DFT results

Q: What does optB88-vdW//rev-vdW-DF2 give for the reaction MoCp(CO)2(NO)* → Mo(CO)2(NO)* + (Cp)* on Mo(110) precovered with 1.7 (Cp) per nm² (1.75 nm² surface supercell) (remark: the same calculation in rev-vdW-DF2 missed its lab check on clean surfaces' barriers; the barrier may be too high, as the path starts above the reactants' lowest state; the clean surface's value is doubtful)?
A: The transition-state destabilisation relative to the clean surface, both energies referenced to the gas (positive = less stable) is 0.02 eV.

Task: estimate the RPBE//rev-vdW-DF2 result for the reaction Ru(Me-amd)(CO)* → Ru(CO)* + Me-amd* on Ru(0001) precovered with 9.8 O per nm² (1.02 nm² cell, Me-amd: N,N'-dimethylacetamidinate) (remark: DFT didn't follow the whole path; it binds differently on the clean surface).
Answer: transition-state destabilisation relative to the clean surface, both energies referenced to the gas (positive = less stable) 2.78 eV